Relaxed structures from a DFT study of CH3OH adsorbed on Mo(110) precovered with 1.8 CH2CHCHCH2 per nm²

They can include metastable forms and reference structures, such as a clean host or a free molecule. Learned potentials proposed many of the starting structures, and made any amorphous part.

A slab (C9H16Mo64O), relaxed in rev-vdW-DF2 with the first 32 atoms held:
90
Lattice="10.9074 0 0 -3.6358 10.2836 0 0 0 25" pbc="T T F"
Mo 0 0 6
Mo 2.727 0 6
Mo 5.454 0 6
Mo 8.181 0 6
Mo -0.909 2.571 6
Mo 1.818 2.571 6
Mo 4.545 2.571 6
Mo 7.272 2.571 6
Mo -1.818 5.142 6
Mo 0.909 5.142 6
Mo 3.636 5.142 6
Mo 6.363 5.142 6
Mo -2.727 7.713 6
Mo 0 7.713 6
Mo 2.727 7.713 6
Mo 5.454 7.713 6
Mo 0.909 1.285 8.226
Mo 3.636 1.285 8.226
Mo 6.363 1.285 8.226
Mo 9.089 1.285 8.226
Mo 0 3.856 8.226
Mo 2.727 3.856 8.226
Mo 5.454 3.856 8.226
Mo 8.181 3.856 8.226
Mo -0.909 6.427 8.226
Mo 1.818 6.427 8.226
Mo 4.545 6.427 8.226
Mo 7.272 6.427 8.226
Mo -1.818 8.998 8.226
Mo 0.909 8.998 8.226
Mo 3.636 8.998 8.226
Mo 6.363 8.998 8.226
Mo 2.76 0.006 10.441
Mo 8.206 0.022 10.441
Mo 1.818 2.571 10.47
Mo 4.552 2.572 10.453
Mo 7.243 2.584 10.461
Mo 9.993 2.575 10.482
Mo 0.873 5.144 10.47
Mo 3.644 5.135 10.469
Mo 6.321 5.138 10.466
Mo 9.069 5.142 10.454
Mo -2.708 7.714 10.457
Mo 0.001 7.729 10.453
Mo 2.735 7.689 10.461
Mo 5.457 7.73 10.461
Mo -3.61 10.276 10.476
Mo 1.843 10.274 10.481
Mo 3.621 1.238 12.592
Mo 0.896 1.316 12.623
Mo 6.304 1.282 12.621
Mo 9.146 1.278 12.581
Mo 0.017 3.842 12.632
Mo 2.719 3.791 12.563
Mo 8.186 3.867 12.62
Mo 1.796 6.396 12.586
Mo 7.174 6.451 12.558
Mo 0.898 8.985 12.642
Mo 5.456 3.831 12.693
Mo -0.942 6.386 12.712
Mo 4.47 6.47 12.727
Mo -1.836 8.982 12.664
Mo 3.658 9.022 12.677
Mo 6.431 9.05 12.671
C -1.291 4.825 14.427
C 8.418 7.001 14.436
H 7.455 6.347 14.511
H 8.621 4.284 14.626
C 3.12 6.402 14.58
C -2.797 8.445 14.623
C 2.679 8.905 14.587
C 3.264 10.255 14.569
H 1.995 6.298 14.695
H 6.127 0.765 14.76
C 3.597 7.772 14.755
H 1.591 8.779 14.848
H 4.672 2.84 14.928
H -0.495 4.239 14.94
C -1.335 6.242 14.859
H 7.04 8.604 14.912
O 5.097 3.733 14.978
H 7.802 0.145 15.172
H 3.58 5.619 15.194
H -2.177 9.013 15.338
H 4.47 7.939 15.398
H -0.616 6.632 15.585
H 6.879 3.06 15.875
C 6.067 3.784 16.047
H 6.48 4.801 16.046
H 5.567 3.586 17.006

A slab (C9H16Mo64O), relaxed in rev-vdW-DF2 with the first 32 atoms held:
90
Lattice="10.9074 0 0 -3.6358 10.2836 0 0 0 25" pbc="T T F"
Mo 0 0 6
Mo 2.727 0 6
Mo 5.454 0 6
Mo 8.181 0 6
Mo -0.909 2.571 6
Mo 1.818 2.571 6
Mo 4.545 2.571 6
Mo 7.272 2.571 6
Mo -1.818 5.142 6
Mo 0.909 5.142 6
Mo 3.636 5.142 6
Mo 6.363 5.142 6
Mo -2.727 7.713 6
Mo 0 7.713 6
Mo 2.727 7.713 6
Mo 5.454 7.713 6
Mo 0.909 1.285 8.226
Mo 3.636 1.285 8.226
Mo 6.363 1.285 8.226
Mo 9.089 1.285 8.226
Mo 0 3.856 8.226
Mo 2.727 3.856 8.226
Mo 5.454 3.856 8.226
Mo 8.181 3.856 8.226
Mo -0.909 6.427 8.226
Mo 1.818 6.427 8.226
Mo 4.545 6.427 8.226
Mo 7.272 6.427 8.226
Mo -1.818 8.998 8.226
Mo 0.909 8.998 8.226
Mo 3.636 8.998 8.226
Mo 6.363 8.998 8.226
Mo 0.017 0.002 10.445
Mo 2.747 0.013 10.447
Mo 7.289 2.589 10.428
Mo 6.337 5.135 10.438
Mo 8.195 0.003 10.478
Mo -0.891 2.557 10.461
Mo 1.837 2.57 10.46
Mo 4.547 2.568 10.486
Mo 0.912 5.133 10.492
Mo 3.637 5.141 10.455
Mo 9.083 5.14 10.495
Mo -0.019 7.696 10.453
Mo 2.733 7.712 10.465
Mo 5.431 7.709 10.472
Mo 8.158 7.71 10.463
Mo 1.836 10.262 10.463
Mo 0.887 1.256 12.639
Mo 3.637 1.283 12.624
Mo 9.118 1.274 12.601
Mo 8.224 3.807 12.576
Mo -0.035 3.85 12.614
Mo 5.426 3.903 12.598
Mo 1.823 6.385 12.564
Mo 4.554 6.436 12.603
Mo 7.292 6.439 12.646
Mo -1.736 8.973 12.552
Mo 0.91 8.954 12.6
Mo 6.373 1.297 12.665
Mo 2.725 3.819 12.71
Mo -0.935 6.355 12.715
Mo 6.382 9.02 12.72
Mo 3.565 8.982 12.758
C 10.387 0.284 14.449
C -2.966 8.395 14.431
C 6.034 2.603 14.543
H -2.014 9.06 14.518
H 0.493 0.799 14.644
C 5.445 1.254 14.61
C 8.269 6.953 14.605
C 2.232 9.037 14.612
H 1.105 8.953 14.719
C 6.36 0.12 14.769
H 5.29 3.41 14.766
H 4.369 1.135 14.896
H -1.559 6.815 14.885
C 6.782 9.144 14.865
H 9.618 0.88 14.983
O 2.819 4.001 15.004
H 3.037 4.965 14.98
H 6.958 2.77 15.117
H 7.67 6.374 15.328
H 2.668 8.264 15.257
H 7.247 0.285 15.394
H 0.82 4.277 15.605
H 6.077 8.752 15.604
H 1.555 2.666 15.901
C 1.733 3.747 15.926
H 2.032 4.061 16.937

A slab (C9H16Mo64O), relaxed in rev-vdW-DF2 with the first 32 atoms held:
90
Lattice="10.9074 0 0 -3.6358 10.2836 0 0 0 25" pbc="T T F"
Mo 0 0 6
Mo 2.727 0 6
Mo 5.454 0 6
Mo 8.181 0 6
Mo -0.909 2.571 6
Mo 1.818 2.571 6
Mo 4.545 2.571 6
Mo 7.272 2.571 6
Mo -1.818 5.142 6
Mo 0.909 5.142 6
Mo 3.636 5.142 6
Mo 6.363 5.142 6
Mo -2.727 7.713 6
Mo 0 7.713 6
Mo 2.727 7.713 6
Mo 5.454 7.713 6
Mo 0.909 1.285 8.226
Mo 3.636 1.285 8.226
Mo 6.363 1.285 8.226
Mo 9.089 1.285 8.226
Mo 0 3.856 8.226
Mo 2.727 3.856 8.226
Mo 5.454 3.856 8.226
Mo 8.181 3.856 8.226
Mo -0.909 6.427 8.226
Mo 1.818 6.427 8.226
Mo 4.545 6.427 8.226
Mo 7.272 6.427 8.226
Mo -1.818 8.998 8.226
Mo 0.909 8.998 8.226
Mo 3.636 8.998 8.226
Mo 6.363 8.998 8.226
Mo 2.753 0.02 10.444
Mo 1.802 2.57 10.441
Mo 0.875 5.144 10.449
Mo 4.58 10.282 10.44
Mo -0.911 2.575 10.459
Mo 4.537 2.577 10.474
Mo 7.276 2.573 10.473
Mo 3.614 5.139 10.456
Mo 6.335 5.14 10.477
Mo 9.082 5.148 10.463
Mo -2.721 7.696 10.472
Mo -0.001 7.727 10.468
Mo 2.749 7.714 10.46
Mo 5.46 7.728 10.458
Mo -3.618 10.28 10.484
Mo 1.842 10.274 10.472
Mo 0.019 3.875 12.55
Mo 9.113 1.249 12.629
Mo 0.869 1.328 12.64
Mo 3.67 1.283 12.589
Mo 6.323 1.29 12.569
Mo 5.465 3.836 12.638
Mo 8.152 3.815 12.622
Mo 2.75 3.857 12.636
Mo 1.714 6.444 12.564
Mo 7.259 6.391 12.603
Mo 4.51 6.385 12.711
Mo -1.795 9.027 12.678
Mo 0.977 9.04 12.674
Mo 3.617 8.972 12.665
Mo 6.348 9.014 12.651
Mo -0.993 6.448 12.758
C 4.15 4.818 14.434
C 2.961 6.999 14.445
H 2.002 6.348 14.536
C 1.493 0.018 14.563
O 8.767 2.55 14.603
C 8.558 6.456 14.619
C 2.667 8.446 14.633
C -2.751 8.961 14.602
H 3.153 4.288 14.654
H 7.431 6.375 14.724
H 0.746 0.838 14.764
H 9.741 2.687 14.772
C -1.853 7.819 14.782
H 4.95 4.234 14.944
C 4.121 6.24 14.854
H 1.596 8.612 14.916
H 7.067 8.855 14.863
H 2.402 0.179 15.159
H -1.906 5.681 15.256
H -0.97 7.976 15.413
H 3.287 9.003 15.358
H 6.992 2.028 15.489
H 4.844 6.629 15.577
C 8.022 2.222 15.815
H 8.456 1.324 16.275
H 8.051 3.078 16.503

A slab (C9H16Mo64O), relaxed in rev-vdW-DF2 with the first 32 atoms held:
90
Lattice="10.9074 0 0 -3.6358 10.2836 0 0 0 25" pbc="T T F"
Mo 0 0 6
Mo 2.727 0 6
Mo 5.454 0 6
Mo 8.181 0 6
Mo -0.909 2.571 6
Mo 1.818 2.571 6
Mo 4.545 2.571 6
Mo 7.272 2.571 6
Mo -1.818 5.142 6
Mo 0.909 5.142 6
Mo 3.636 5.142 6
Mo 6.363 5.142 6
Mo -2.727 7.713 6
Mo 0 7.713 6
Mo 2.727 7.713 6
Mo 5.454 7.713 6
Mo 0.909 1.285 8.226
Mo 3.636 1.285 8.226
Mo 6.363 1.285 8.226
Mo 9.089 1.285 8.226
Mo 0 3.856 8.226
Mo 2.727 3.856 8.226
Mo 5.454 3.856 8.226
Mo 8.181 3.856 8.226
Mo -0.909 6.427 8.226
Mo 1.818 6.427 8.226
Mo 4.545 6.427 8.226
Mo 7.272 6.427 8.226
Mo -1.818 8.998 8.226
Mo 0.909 8.998 8.226
Mo 3.636 8.998 8.226
Mo 6.363 8.998 8.226
Mo 8.198 0.022 10.433
Mo 1.832 2.593 10.436
Mo 4.566 2.561 10.448
Mo -1.82 5.144 10.449
Mo 2.738 0 10.461
Mo -0.895 2.567 10.479
Mo 7.257 2.584 10.473
Mo 0.885 5.14 10.453
Mo 3.653 5.124 10.488
Mo 6.341 5.155 10.491
Mo -2.721 7.705 10.461
Mo -0.026 7.726 10.484
Mo 2.733 7.688 10.464
Mo 5.435 7.723 10.456
Mo -3.608 10.261 10.46
Mo 1.844 10.266 10.473
Mo 2.763 3.772 12.526
Mo 3.691 1.225 12.585
Mo 6.313 1.257 12.64
Mo 9.115 1.282 12.593
Mo 8.179 3.849 12.592
Mo -0.073 3.865 12.63
Mo -0.938 6.404 12.616
Mo 1.771 6.381 12.574
Mo 7.293 6.396 12.58
Mo 6.391 8.964 12.566
Mo 0.924 1.304 12.675
Mo 5.463 3.84 12.727
Mo 4.486 6.45 12.737
Mo 0.899 8.99 12.655
Mo 3.637 9.004 12.691
Mo -1.869 9.011 12.776
C 0.021 1.231 14.63
C 0.592 2.587 14.56
C 3.11 6.341 14.557
C 2.657 8.839 14.599
C 7.7 9.014 14.619
C 3.234 10.193 14.601
H 1.981 6.24 14.663
C 3.585 7.71 14.749
H 6.573 8.953 14.703
C 0.937 0.094 14.77
H 6.096 0.698 14.795
H -0.173 3.383 14.775
H 9.858 1.111 14.917
H 1.574 8.695 14.861
H 4.932 2.797 15.004
O 5.254 3.731 15.011
H 1.515 2.774 15.127
H 7.764 0.075 15.217
H 3.56 5.557 15.178
H -2.786 8.237 15.268
H 1.835 0.249 15.378
H 4.452 7.869 15.404
H 7.192 3.229 15.665
C 6.353 3.888 15.943
H 6.677 4.932 15.861
H 6.002 3.671 16.962

A slab (C9H16Mo64O), relaxed in rev-vdW-DF2 with the first 32 atoms held:
90
Lattice="10.9074 0 0 -3.6358 10.2836 0 0 0 25" pbc="T T F"
Mo 0 0 6
Mo 2.727 0 6
Mo 5.454 0 6
Mo 8.181 0 6
Mo -0.909 2.571 6
Mo 1.818 2.571 6
Mo 4.545 2.571 6
Mo 7.272 2.571 6
Mo -1.818 5.142 6
Mo 0.909 5.142 6
Mo 3.636 5.142 6
Mo 6.363 5.142 6
Mo -2.727 7.713 6
Mo 0 7.713 6
Mo 2.727 7.713 6
Mo 5.454 7.713 6
Mo 0.909 1.285 8.226
Mo 3.636 1.285 8.226
Mo 6.363 1.285 8.226
Mo 9.089 1.285 8.226
Mo 0 3.856 8.226
Mo 2.727 3.856 8.226
Mo 5.454 3.856 8.226
Mo 8.181 3.856 8.226
Mo -0.909 6.427 8.226
Mo 1.818 6.427 8.226
Mo 4.545 6.427 8.226
Mo 7.272 6.427 8.226
Mo -1.818 8.998 8.226
Mo 0.909 8.998 8.226
Mo 3.636 8.998 8.226
Mo 6.363 8.998 8.226
Mo 8.19 0.035 10.426
Mo 4.551 2.579 10.444
Mo 5.465 0.006 10.472
Mo 1.827 2.574 10.469
Mo 7.243 2.6 10.46
Mo 9.99 2.558 10.47
Mo -1.81 5.131 10.474
Mo 0.898 5.125 10.467
Mo 3.661 5.137 10.477
Mo 6.34 5.155 10.491
Mo -2.717 7.691 10.455
Mo -0.008 7.71 10.453
Mo 2.745 7.691 10.456
Mo 5.465 7.734 10.47
Mo -3.611 10.263 10.46
Mo -0.908 10.277 10.464
Mo 9.053 1.275 12.54
Mo 3.627 1.219 12.646
Mo 6.282 1.283 12.619
Mo 2.728 3.767 12.585
Mo 8.192 3.879 12.577
Mo -0.907 6.441 12.63
Mo 1.794 6.442 12.562
Mo 7.296 6.45 12.609
Mo 0.954 8.96 12.623
Mo 6.402 8.96 12.558
Mo 0.84 1.254 12.669
Mo 5.438 3.849 12.712
Mo 0.03 3.888 12.705
Mo 4.508 6.458 12.744
Mo -1.744 8.975 12.652
Mo 3.666 9.019 12.676
C 2.065 0.49 14.441
C 6.987 -0.001 14.562
C 1.328 3.657 14.611
C 3.166 6.432 14.568
C 2.776 8.928 14.627
H 3.037 0.996 14.738
H 2.428 3.443 14.72
H 2.037 6.401 14.669
C 3.689 7.786 14.748
H 6.209 0.785 14.766
H -1.506 9.702 14.774
C 0.828 1.111 14.909
C 0.487 2.491 14.852
H 1.707 8.799 14.923
H 5.055 2.785 14.993
O 5.305 3.742 15.008
H 7.898 0.197 15.145
H 1.067 4.538 15.212
H 3.581 5.633 15.196
H 0.079 0.443 15.343
H -0.507 2.712 15.259
H 4.585 7.922 15.366
H 7.291 3.348 15.585
H 6.688 5.017 15.816
C 6.426 3.956 15.899
H 6.126 3.71 16.929
